First-principles data

| Compound | Space group | Case | Functional | Result |
|---|---|---|---|---|
| Ni$_3$InGa$_2$ intermetallic | No. 191 | - | r2SCAN | calculated band gap 0.00 eV |
| VW4 | R-3m | (10-10) surface | r2SCAN | surface energy 3.75 J/m2 |